Simulation summary

NbGaSi (space group Cmcm) was studied in r2SCAN, where its density equals 6.85 g/cm^3, its formation energy ΔEcp relative to the most competing phases equals -4 meV/atom, its cohesive energy (E_coh) equals 5.13 eV/atom and its total density of states (TDOS) at EF equals 0.22 per eV per atom.
Within r2SCAN+U, FeRbAs2O7 (space group P21/c) is found to have a density of 4.04 g/cm^3.
Within r2SCAN+rVV10, Ba2SiSe2S2 (space group P21/m) is found to have a density of 4.39 g/cm^3, a formation energy ΔEcp relative to the most competing phases of -18 meV/atom and a cohesive energy (E_coh) of 4.80 eV/atom.
Mg3BN3 (space group P63/mmc) was studied in r2SCAN+rVV10, where its density equals 2.43 g/cm^3, its formation energy ΔEcp relative to the most competing phases equals 19 meV/atom and its cohesive energy (E_coh) equals 4.81 eV/atom. Experimentally, it has a density of 2.39 g/cm³ (hexagonal, Mg3BN3(I), low-pressure phase).
TiMoAl2Si2 (space group F222) was studied in r2SCAN, where its density equals 4.82 g/cm^3, its cohesive energy (E_coh) equals 4.85 eV/atom and its total density of states (TDOS) at EF equals 0.404 per eV per atom.
W2Mg3O10 (space group Pbcn) was studied in r2SCAN, where its density equals 5.97 g/cm^3, its formation energy ΔEcp relative to the most competing phases equals 141 meV/atom and its cohesive energy (E_coh) equals 5.68 eV/atom.
CaIn2O4 (space group Fd-3m) was studied in r2SCAN, where its density equals 5.55 g/cm^3 and its cohesive energy (E_coh) equals 4.85 eV/atom.
Within r2SCAN+rVV10, ZrBiTe2 (space group P21/m) is found to have a density of 6.68 g/cm^3, a formation energy ΔEcp relative to the most competing phases of 118 meV/atom, a cohesive energy (E_coh) of 4.06 eV/atom and a total density of states (TDOS) at EF of 0.38 per eV per atom.
Within r2SCAN, RuTh (space group Pm-3m) is found to have a density of 12.37 g/cm^3, a cohesive energy (E_coh) of 6.45 eV/atom and a total density of states (TDOS) at EF of 0.311 per eV per atom.
Within r2SCAN, BeZn2CdS4 (space group Pmn21) is found to have a density of 4.08 g/cm^3, a formation energy ΔEcp relative to the most competing phases of 16 meV/atom and a cohesive energy (E_coh) of 3.44 eV/atom.
Within r2SCAN+U, NaLiCa2Mn2V4P6O24 (space group C2/m) is found to have a density of 3.50 g/cm^3 and a formation energy ΔEcp relative to the most competing phases of 59 meV/atom.
Within r2SCAN+rVV10, Ir3Cs2Sb3 (space group P63/mcm) is found to have a density of 7.31 g/cm^3, a formation energy ΔEcp relative to the most competing phases of 289 meV/atom and a cohesive energy (E_coh) of 4.20 eV/atom.
Within r2SCAN, Ta3TiLiN5 (space group C2) is found to have a density of 11.10 g/cm^3, a formation energy ΔEcp relative to the most competing phases of 46 meV/atom, a cohesive energy (E_coh) of 6.87 eV/atom and a total density of states (TDOS) at EF of 0.06 per eV per atom.
Ta3InC2 (space group P63/mmc) was studied in r2SCAN+rVV10, where its density equals 13.60 g/cm^3, its formation energy ΔEcp relative to the most competing phases equals 20 meV/atom, its cohesive energy (E_coh) equals 7.72 eV/atom and its total density of states (TDOS) at EF equals 0.10 per eV per atom.
Within r2SCAN, NbCu5Sm2Ba4O14 (space group P4/mbm) is found to have a density of 6.76 g/cm^3, a formation energy ΔEcp relative to the most competing phases of -2 meV/atom and a total density of states (TDOS) at EF of 0.08 per eV per atom.
Mo16Ta2H3Te24 (space group P-1) was studied in r2SCAN, where its density equals 7.39 g/cm^3, its formation energy ΔEcp relative to the most competing phases equals 22 meV/atom, its cohesive energy (E_coh) equals 4.02 eV/atom and its total density of states (TDOS) at EF equals 0.49 per eV per atom.
Within r2SCAN, TiZr4N (space group C2/m) is found to have a density of 6.18 g/cm^3, a formation energy ΔEcp relative to the most competing phases of 47 meV/atom, a cohesive energy (E_coh) of 6.03 eV/atom and a total density of states (TDOS) at EF of 0.52 per eV per atom.
Within r2SCAN, MoInO4 (space group P-3m1) is found to have a density of 4.19 g/cm^3, a formation energy ΔEcp relative to the most competing phases of 101 meV/atom and a cohesive energy (E_coh) of 5.12 eV/atom.
Within r2SCAN, AlPd4Ca (space group I4/mmm) is found to have a density of 8.44 g/cm^3, a formation energy ΔEcp relative to the most competing phases of 40 meV/atom, a cohesive energy (E_coh) of 4.41 eV/atom and a total density of states (TDOS) at EF of 0.41 per eV per atom.
Zn17Rb12GeS24 (space group C2) was studied in r2SCAN, where its density equals 3.77 g/cm^3, its formation energy ΔEcp relative to the most competing phases equals 25 meV/atom and its cohesive energy (E_coh) equals 3.13 eV/atom.
Within HSE06, Mn14CuS14I (space group I-4) is found to have a density of 3.46 g/cm^3 and a formation energy ΔEcp relative to the most competing phases of 32 meV/atom.
Bi2Si2O7 (space group C2/m) was studied in PBEsol, where its density equals 6.37 g/cm^3 and its formation energy ΔEcp relative to the most competing phases equals 38 meV/atom.
Within r2SCAN, GaBe2CuTe4 (space group I-4) is found to have a density of 5.52 g/cm^3, a formation energy ΔEcp relative to the most competing phases of 14 meV/atom and a cohesive energy (E_coh) of 3.32 eV/atom.
Within r2SCAN, ScLuSr3O6 (space group Cmcm) is found to have a density of 5.58 g/cm^3, a formation energy ΔEcp relative to the most competing phases of 81 meV/atom and a cohesive energy (E_coh) of 6.12 eV/atom.
Within PBEsol, Mg3Rh4Pd2Ga2Sb (space group I4/mmm) is found to have a density of 8.92 g/cm^3 and a total density of states (TDOS) at EF of 0.34 per eV per atom.
ThGeO (space group P4/nmm) was studied in r2SCAN, where its density equals 8.72 g/cm^3, its formation energy ΔEcp relative to the most competing phases equals 195 meV/atom, its cohesive energy (E_coh) equals 6.46 eV/atom and its total density of states (TDOS) at EF equals 0.17 per eV per atom.
HfMo2O8 (hafnium molybdate) (space group P63/m) was studied in r2SCAN, where its density equals 3.38 g/cm^3, its formation energy ΔEcp relative to the most competing phases equals 35 meV/atom and its cohesive energy (E_coh) equals 6.18 eV/atom.
Ca6Nb34C39 (space group I4/m) was studied in r2SCAN, where its density equals 6.90 g/cm^3, its cohesive energy (E_coh) equals 7.19 eV/atom and its total density of states (TDOS) at EF equals 0.292 per eV per atom.
Within r2SCAN, RbSc2Hf2N5 (space group R-3m) is found to have a density of 7.59 g/cm^3, a formation energy ΔEcp relative to the most competing phases of 1 meV/atom and a cohesive energy (E_coh) of 6.35 eV/atom.
Li17Si12 (space group I-43m) was studied in r2SCAN, where its density equals 1.74 g/cm^3, its cohesive energy (E_coh) equals 3.08 eV/atom and its total density of states (TDOS) at EF equals 0.202 per eV per atom.
Within r2SCAN, Lu2Ge2O7 (space group P21) is found to have a density of 8.36 g/cm^3, a formation energy ΔEcp relative to the most competing phases of 91 meV/atom and a cohesive energy (E_coh) of 6.04 eV/atom.
Within PBEsol, SnAlLa5BaO2 (space group P4/mmm) is found to have a density of 6.56 g/cm^3, a formation energy ΔEcp relative to the most competing phases of 44 meV/atom and a total density of states (TDOS) at EF of 0.62 per eV per atom.